First-principles data

formula, symmetry, method, remark, formation energy [eV per atom], observed
YBiO4, P2/c, MACE-MPA-0 (machine-learned potential), -, -2.17, -
C4Hf2Nb3Ta, C2, DFT (PBEsol), -, -0.73, -
Ga2O6SbSc, Pcc2, DFT (PBEsol), -, -2.12, -
CN3RuTi3, R3m, HSE06 hybrid DFT, doubtful: it includes the strain energy of another functional's geometry, -1.18, -
Al3BaZn, I4mm, DFT-LDA, -, -0.28, -
ilmenite-type MgSnO3, R-3, DFT-LDA, doubtful: it includes the strain energy of another functional's geometry, -2.41, -
Ca2P2O7, C2/m, HSE06 hybrid DFT, -, -2.94, Ca2P2O7 (phase not stated): formation enthalpy = -3336.7 kJ/mol (298 K)
ordered Mg0.25Hg0.75Se, I-42m, PET-MAD-S 1.6+D3(BJ) (machine-learned potential), -, -0.54, -
CuGeTi2, P4/mmm, MACE-MPA-0 (machine-learned potential), -, -0.37, -
ordered In0.25Al0.75Sb, Cm, AM05, doubtful: it includes the strain energy of another functional's geometry, -0.08, -
CaPt3SrZn, R3m, HSE06 hybrid DFT, -, -0.92, -
CuPdScSn, F-43m, DFT-LDA, -, -0.67, -
GeLaRh, I41md, HSE06 hybrid DFT, doubtful: it includes the strain energy of another functional's geometry, -1.03, -
Ba2CdS3, Immm, MACE-MPA-0 (machine-learned potential), -, -1.48, -
Co4CuTa, F-43m, r2SCAN+rVV10, -, -0.02, -
ReSe3TeW, Pmn21, SCAN, doubtful: it includes the strain energy of another functional's geometry, -0.17, -
HfPtGe, P63mc, r2SCAN meta-GGA, -, -0.95, -
BaTaNbO6, Cm, MACE-MPA-0 (machine-learned potential), -, -3.03, -
CNTa4, C2/m, PET-OMat-S (machine-learned potential), -, -0.76, -
Ag2AuIn6Ni3, R-3, optB86b-vdW, doubtful: it includes the strain energy of another functional's geometry, -0.06, -
BiN2SbSr6, Fm-3m, DFT-LDA, -, -1.12, -
Zr6ScGa2P3, C2/m, BEEF-vdW, -, -0.74, -
ReS3TaTe, P3m1, r2SCAN+D3(BJ), doubtful, -0.59, -
MgO2, Pa-3, TPSS, doubtful: it includes the strain energy of another functional's geometry, -1.76, formation enthalpy = -148.9 kcal/mol (298 K)
Ru3Ti4W, P4/mmm, HSE06 hybrid DFT, -, -0.73, -
F4KY, P4/mmm, r2SCAN meta-GGA, -, -4.03, -
rock-salt FNa, Fm-3m, rev-vdW-DF2, -, -2.80, "formation enthalpy = -136 kcal/mol (NaCl type, 298 K)"
Ag2HgSSnTe3, Cm, DFT (PBEsol), -, -0.13, -
CdLaMgSc, F-43m, r2SCAN+D3(BJ), -, -0.18, -
HfSe2Te2Zr, P3m1, DFT-LDA, -, -1.09, -
I4KNaTl2, P2/m, DFT (PBEsol), -, -1.12, -
Hf4NiSi, I422, MS-PBEl, doubtful: it includes the strain energy of another functional's geometry, -0.48, -